Simulation summary

When HfZrMo2S8 (Pm) is calculated with LDA (remark: doubtful: it includes the strain energy of another functional's geometry), the ΔEf is -1.21 eV/atom. When Mn3As2 (C2/m) is calculated with PBEsol, the ΔEf is -0.17 eV/atom. When Ta3Nb2Si3C2 (Imm2) is calculated with LDA (remark: doubtful: it includes the strain energy of another functional's geometry), the ΔEf is -0.20 eV/atom. When TiSiN2O (P21) is calculated with rSCAN (remark: doubtful: it includes the strain energy of another functional's geometry), the ΔEf is -1.86 eV/atom. When a 2D sheet of WMoSe4 (Cc) (1-layer) is calculated with PBE+D3(BJ), the ΔEf is -0.51 eV/atom. We ran rev-vdW-DF2 on C49 TiSi2 (remark: doubtful: it includes the strain energy of another functional's geometry) and found that its ΔEf is -0.55 eV/atom. As measured, TiSi2 (orthorhombic, Fddd) has a formation enthalpy of -0.62 eV/atom. We ran MACE-MPA-0 (machine-learned potential) on NdAlO3 perovskite (R-3c) and found that its ΔEf is -3.41 eV/atom. When NdAlO3 (R-3c) is measured, the formation enthalpy is -1794.1 kJ/mol, or -3.7189 eV/atom (perovskite, 298 K). We ran PET-OMAD-S (machine-learned potential) on a 2D sheet of Mo2SeTe3 (Pm) (1-layer) (remark: doubtful: it includes the strain energy of another functional's geometry) and found that its ΔEf is -0.31 eV/atom. We ran PBE on a sheet of PbO (Pmn21) (1 layer) (remark: doubtful: it includes the strain energy of another functional's geometry) and found that its ΔEf is -1.06 eV/atom. We ran PBE on Cu2Al3 (P-3m1) and found that its ΔEf is -0.16 eV/atom. When a 2D sheet of SnBiSbTe4 (R3m) (1-layer) is calculated with r2SCAN+rVV10, the ΔEf is -0.18 eV/atom. When W3Mo2Si10 (Fmmm) is calculated with PBEsol, the ΔEf is -0.51 eV/atom. We ran PBEsol on PtPdSe4 (P21/c) and found that its ΔEf is -0.27 eV/atom. We ran optB88-vdW on Ti2CTeSe (Cmcm) and found that its ΔEf is -0.67 eV/atom. We ran PBEsol on LiYGa4 (P-6m2) (remark: doubtful: it includes the strain energy of another functional's geometry) and found that its ΔEf is -0.53 eV/atom. We ran PBE+D3(BJ) on TiSn2Se6 (C2/m) and found that its ΔEf is -0.57 eV/atom. We ran AM05 on HfTiN (Cmmm) (remark: doubtful: it includes the strain energy of another functional's geometry) and found that its ΔEf is -1.49 eV/atom. When Mo3RuSi4 (P-6m2) is calculated with PET-OMat-S (machine-learned potential), the ΔEf is -0.37 eV/atom. When TaWSe4 (C2/m) is calculated with PBE+D3(BJ), the ΔEf is -0.67 eV/atom. We ran RPBE on Mg2AlIn3S8 (R-3m) and found that its ΔEf is -0.88 eV/atom. We ran PBE on TaRuO4 (Cmmm) (remark: doubtful: it includes the strain energy of another functional's geometry) and found that its ΔEf is -1.91 eV/atom. We ran r2SCAN on BaPbCaWO6 (I-4) and found that its ΔEf is -2.61 eV/atom. We ran PBEsol on Ru2Rh4CoPtAl8 (I4mm) and found that its ΔEf is -0.93 eV/atom. We ran SevenNet-0 (machine-learned potential) on Sc2GaN3 (Immm) and found that its ΔEf is -1.34 eV/atom.